{"formula": "orthorhombic ordered Sn0.25Ge0.25Si0.5O2", "sg": "#65", "xc": "DFT-PBEsol", "orientationally averaged effective hole mass (harmonic average) [m₀]": 1.326, "Voigt–Reuss–Hill shear modulus [GPa]": 144.5, "Hill-averaged Young's modulus [GPa]": 363.3, "ν (Hill average)": 0.257, "speed of sound (longitudinal, polycrystalline) [km s⁻¹]": 8.877}
{"formula": "tetragonal RbGaTe2", "sg": "#140", "xc": "SCAN", "orientationally averaged effective hole mass (harmonic average) [m₀]": 0.670}
{"formula": "monoclinic Li2CaBr4", "sg": "#12", "xc": "DFT-PBEsol", "orientationally averaged effective hole mass (harmonic average) [m₀]": 1.020, "Voigt–Reuss–Hill shear modulus [GPa]": 6.14, "Hill-averaged Young's modulus [GPa]": 15.80, "ν (Hill average)": 0.286, "speed of sound (longitudinal, polycrystalline) [km s⁻¹]": 2.536}
{"formula": "B4NAs2Bi", "sg": "I-4", "xc": "DFT-PBEsol", "orientationally averaged effective hole mass (harmonic average) [m₀]": 0.295, "Voigt–Reuss–Hill shear modulus [GPa]": 116.8, "Hill-averaged Young's modulus [GPa]": 277.2, "elastic stiffness c11 [GPa]": 266.7, "elastic stiffness c12 [GPa]": 73.56}
{"formula": "hexagonal SrPdO3", "sg": "#186", "xc": "DFT-r2SCAN", "orientationally averaged effective hole mass (harmonic average) [m₀]": 2.409}
{"formula": "rhombohedral Sr2LaTaSe6", "sg": "#148", "xc": "r2SCAN+D3(BJ)-ATM", "orientationally averaged effective hole mass (harmonic average) [m₀]": 0.373}
{"formula": "orthorhombic ordered AlP0.25As0.25Sb0.5", "sg": "#38", "xc": "r2SCAN+D4", "orientationally averaged effective hole mass (harmonic average) [m₀]": 0.245}
{"formula": "Ca3Ta2O8", "sg": "C2/m", "xc": "TASK", "orientationally averaged effective hole mass (harmonic average) [m₀]": 2.820}
{"formula": "tetragonal Li4ZrS4", "sg": "#121", "xc": "DFT-PBEsol", "orientationally averaged effective hole mass (harmonic average) [m₀]": 1.534, "Voigt–Reuss–Hill shear modulus [GPa]": 13.29, "Hill-averaged Young's modulus [GPa]": 34.14, "elastic stiffness c11 [GPa]": 59.25, "elastic stiffness c12 [GPa]": 14.16}
{"formula": "monoclinic SnCO2Cl", "sg": "#12", "xc": "LMBJ", "orientationally averaged effective hole mass (harmonic average) [m₀]": 1.208}
{"formula": "tetragonal K2PdCl4", "sg": "#123", "xc": "AM05", "remark": "doubtful", "orientationally averaged effective hole mass (harmonic average) [m₀]": 2.862}
{"formula": "orthorhombic Al4GaN3O3", "sg": "#25", "xc": "DFT-PBEsol", "remark": "doubtful", "orientationally averaged effective hole mass (harmonic average) [m₀]": 2.381}